1. MoPAs (Cmc21, no. 36): DFT (PBE) density of states within about 0.2 eV of the Fermi level 0.178 states/eV per atom
2. HfSiO4 (I41/amd), neutral Si-on-Hf antisite, 36-atom cell, from the pure elements: DFT (PBE) (remark: doubtful) formation energy 6.7 eV
3. TlAlPAs (Pm, no. 6), (010) surface plane, t_film = 18.7 Å: DFT (PBE) surface energy 0.4 J/m2
4. tetragonal GeO2, (100) surface plane, t_film = 8.9 Å: PBE+D3(BJ) electron affinity 6.1 eV
5. YSc4AlGaN7 (Cm, no. 8): SevenNet-0 (machine-learned potential) highest zone-centre vibration of the computed cell 677.7 cm⁻¹, energy of mixing from YSc4Al2N7 and YSc4Ga2N7 in the Cm structure -5.132 meV/atom
6. ScFeCl6 (R3, no. 146), 2D slab, 2-layer-thick film: DFT (LDA) ionization energy 7.4 eV
7. CoCu2Ti (P4mm, no. 99), (110) surface plane, t_film = 6.4 Å: DFT (PBE) (remark: doubtful: it includes the strain energy of another functional's geometry) surface energy 1.8 J/m2
8. ordered Mg0.5Zn0.5Cl2 (P-4m2, no. 115), Au-for-Mg substitution (Au(Mg)), 1 of 4 replaced: rev-vdW-DF2 substitution energy 5.7 eV
9. K2PdC2 (P-3m1, no. 164), neutral C vacancy (V(C)), calculated in a cell of 30 atoms: vdW-DF-cx net spin moment of the cell 2 μB, largest spin moment on one atom 0.888 μB
10. Zn6S5Se (P3m1, no. 156), neutral native Se interstitial (Se(i)), calculated in a cell of 36 atoms: DFT (PBEsol) calculated widest gap near the Fermi level 0.805 eV, calculated gap between filled and empty levels 0.805 eV
11. SnPtS4 (P2/m, no. 10), 2D slab, 2-layer-thick film: DFT (LDA) electron affinity 5.1 eV
12. Mn2CoNi (P4/mmm, no. 123), (110) surface plane, t_film = 6.1 Å: BLYP (remark: doubtful: it includes the strain energy of another functional's geometry) surface energy 1.8 J/m2
13. RhNi2Al3 (C2/m), (001) surface, 6.2 Å film: DFT (PBEsol) surface energy 1.7 J/m2
14. Ti3MoAl8 (Imm2, no. 44): DFT (PBE) (remark: doubtful: it includes the strain energy of another functional's geometry) formation energy -0.4 eV/atom
15. cubic diamond (C), (111) surface plane, H-capped slab of thickness 8.2 Å: PBE+D2 electron affinity 0.9 eV
16. η-AuSn4 (Ccce), (001) surface, 10.0 Å film: DFT (PBE) surface energy 0.4 J/m2